With LDA, we obtain for Ru_{Ta} in 2H-tantalum diselenide (1/8 substitution) (remark: doubtful: it includes the strain energy of another functional's geometry) a substitution energy of 0.57 eV.

With r2SCAN, we obtain for the (010) surface of Cd2ZnWO6 (P21/c) (5.5 Å film) a calculated band gap of 2.60 eV.